With r2SCAN meta-GGA, we obtain for an O atom (bonded to 2 In and 1 Ga; 3.43 Å from the defect) at interstitial H (charge -1; as a hydroxyl; nearest metals Zn at 2.3 Å, Ga at 2.5 Å, Zn at 2.8 Å, Ga at 2.9 Å and Ga at 3.2 Å) in amorphous InGaZnO4 (remark: such values missed their lab check; a learned potential made the glass; it may ionize in a larger cell; metals trap two of the electrons, and in HSE06 such forms are almost never as stable as charge +1; includes a lasting rearrangement of the glass) a nuclear quadrupole coupling constant C_Q of ¹⁷O of 3.62 MHz and a quadrupolar asymmetry parameter η_Q of 0.78.